HSE06 + spin-orbit coupling predicts that the InP/In0.5Ga0.5As0.75P0.25 heterojunction, (001) orientation, at the in-plane lattice constant of InP has a conduction-band edge of In0.5Ga0.5As0.75P0.25 above that of InP of -0.170 eV, a valence-band edge of InP above that of In0.5Ga0.5As0.75P0.25 of -0.387 eV, a calculated bandgap of InP of 1.384 eV and a calculated bandgap of In0.5Ga0.5As0.75P0.25 of 0.827 eV.

a dielectric-dependent hybrid + spin-orbit coupling predicts that β-Al1.25In0.25Ga0.5O3/β-In0.25Ga1.75O3 on β-In0.25Ga1.75O3(010) has a conduction-band edge of β-In0.25Ga1.75O3 above that of β-Al1.25In0.25Ga0.5O3 of -0.925 eV, a calculated bandgap of β-Al1.25In0.25Ga0.5O3 of 5.761 eV and a calculated bandgap of β-In0.25Ga1.75O3 of 4.747 eV.

HSE06 + spin-orbit coupling predicts that the Si1−xSnx (x = 0.125)/Si1−xGex (x = 0.34375) heterojunction, (001) orientation, at the in-plane lattice constant of Si0.75Ge0.25 has a conduction-band edge of Si0.65625Ge0.34375 above that of Si0.875Sn0.125 of 0.145 eV, a valence-band edge of Si0.875Sn0.125 above that of Si0.65625Ge0.34375 of 0.130 eV, a calculated bandgap of Si0.875Sn0.125 of 0.721 eV and a calculated bandgap of Si0.65625Ge0.34375 of 0.996 eV.

HSE06 + spin-orbit coupling predicts that the InxGa1−xAs (x = 0.6875)/In0.8125Ga0.1875As0.0625P0.9375 heterojunction, (001) orientation, at the in-plane lattice constant of InP has a conduction-band edge of In0.8125Ga0.1875As0.0625P0.9375 above that of In0.6875Ga0.3125As of 0.434 eV, a valence-band edge of In0.6875Ga0.3125As above that of In0.8125Ga0.1875As0.0625P0.9375 of 0.406 eV, a calculated bandgap of In0.6875Ga0.3125As of 0.477 eV and a calculated bandgap of In0.8125Ga0.1875As0.0625P0.9375 of 1.317 eV.